Simulation summary

formula & system & theory & remark & result \\
\hline
N-precovered Mo(110) (4.6 N per nm²) with adsorbed Mo(PF$_{3}$)$_{5}$ & slab area 1.75 × 10⁻¹⁴ cm² per cell & optB88-vdW//rev-vdW-DF2 & the same calculation in rev-vdW-DF2 missed its lab check on clean surfaces; the layer rearranges into a higher form than its reference, and a lower one may exist; an adsorbed state may be short-lived; the search may have missed a lower arrangement of the layer & ΔE$_{f}$ [Mo(s), HF(g), PH$_{3}$(g), H$_{2}$(g) reference] -11.91 eV \\
oxygen interstitial in low-density a-InGaZnO$_{4}$ with a density of 5.53 g cm⁻³ & at a site where it rests at charge 0 as a peroxide ion, with O bonded to Zn at 1.98 Å, In at 2.17 Å, and O bonded to Ga at 1.99 Å, Zn at 2.05 Å, In at 2.57 Å, Fermi level at the conduction band minimum, against ½O2 & HISS & a learned potential made the glass; not checked against measurements, and a related check on crystals missed; one site in one model & E$_{f}$ (q = 0) 0.95 eV; E$_{f}$ (q = -2) -1.61 eV \\
one N atom replacing one O atom in amorphous In-Ga oxide (In:Ga atomic ratio 1:2) & O site, d(Ga–O) = 1.86, 1.87, 2.06 Å in the defect-free cell, E$_{F}$ = E$_{CBM}$, chemical potentials from ½N$_{2}$ and ½O$_{2}$ & DFT-r2SCAN & a learned potential made the glass; not checked against measurements, and a related check on crystals missed; a single hole may be bound too weakly; one site in one model & E$_{f}$ (q = 0) 4.61 eV \\
adsorbed cyclo-CCCH$_{2}$CH$_{2}$CH(O)CH on the (110) surface of tungsten & - & r2SCAN+rVV10//rev-vdW-DF2 & the same calculation in rev-vdW-DF2 missed its lab check & E$_{form}$ (ref. H$_{2}$O(g), CH$_{4}$(g), H$_{2}$(g)) 3.76 eV \\
CH$_{3}$C(C)C* on Ni(111) & - & r2SCAN+rVV10//rev-vdW-DF2 & the same calculation in rev-vdW-DF2 missed its lab check & formation energy relative to CH$_{4}$(g) and H$_{2}$(g) 5.20 eV \\
F_i in a-In-Ga-Zn-O (In:Ga:Zn = 1:4:1) & fluoride site at q = -1, bond lengths F–Ga 2.06 Å and F–In 2.14 Å, E$_{F}$ at the CBM, referenced to ½F$_{2}$ & DD-PBE0 & a learned potential made the glass; not checked against measurements; one site in one model & E$_{f}$ (q = -1) -3.87 eV \\
atomic Ir adsorbed on Ir(111) precovered with 3.9 C per nm² & 1.03 nm² cell & rev-vdW-DF2 & this method missed its lab check on clean surfaces; the search may have missed a lower arrangement of the layer & E$_{f}$ vs. bulk Ir 1.71 eV; weakening of adsorption relative to the clean surface (positive if weaker) -0.12 eV \\
MoO$_{2}$(HCl)(NH$_{2}$)Cl adsorbate on the mixed molybdenum/nitrogen termination of beta-Mo$_{2}$N(001) & - & RPBE//rev-vdW-DF2 & the same calculation in rev-vdW-DF2 missed its lab check; some starts fell apart, so it may be short-lived & formation energy with Mo(s), HCl(g), NH$_{3}$(g), H$_{2}$O(g) and H$_{2}$(g) as reference species -3.79 eV \\
OH on a NiSi(010) surface terminated by both Ni and Si atoms (indexed with b < a < c) & - & optB88-vdW//rev-vdW-DF2 & the same calculation in rev-vdW-DF2 missed its lab check & formation energy relative to H$_{2}$O(g) and H$_{2}$(g) -1.25 eV \\
an O vacancy near the interface of SiO2 on Si0.5Ge0.5(001) strained to Si & 2.1 Å into the amorphous SiO2 from interface 2, at a site bonded to 2 Si, Fermi level at the VBM of Si0.5Ge0.5, against O2 molecules & DFT-HSE06 & one site in one model; the defect moves or rebonds away from this site; not checked against measurements & E$_{f}$ (q = +2) 8.27 eV; E$_{f}$ (q = +1) 7.57 eV \\
O_i in a-In-Ga-Zn-O (In:Ga:Zn = 2:3:1) & at a site where it rests at charge 0 as a peroxide ion, with O bonded to Ga at 1.91 Å, In at 2.13 Å, and O bonded to Zn at 2.05 Å, In at 2.25 Å, In at 2.62 Å, Fermi level at the conduction band minimum, against ½O2 & DFT-r2SCAN & a learned potential made the glass; not checked against measurements, and a related check on crystals missed; one site in one model & E$_{f}$ (q = 0) 0.86 eV; E$_{f}$ (q = -2) -1.01 eV \\
N$_{2}$ interstitial in amorphous In-Zn oxide with a cation ratio of In:Zn = 1:1 & at a site beside a void where it rests at charge 0 as an N2 molecule, with N bonded to In at 2.34 Å, and N bonded to In at 2.52 Å, Fermi level at the conduction band minimum, against N2 gas & HSE06 (relaxed in HSE06) & a learned potential made the glass; not checked against measurements; without dispersion; one site in one model & E$_{f}$ (q = 0) 1.96 eV \\